fluorite-type AuGa$_2$ (+2.4% strain applied along the [001] axis) was studied in DFT-PBEsol, where its resistivity times mean free path, ρλ (in the basal plane) equals 10.66 10⁻¹⁶ Ω m², its resistivity times mean free path, ρλ (along c) equals 9.425 10⁻¹⁶ Ω m², its energy relative to the unstrained cell equals 0.296 meV/atom and its uniaxial stress, positive in tension equals 0.439 GPa.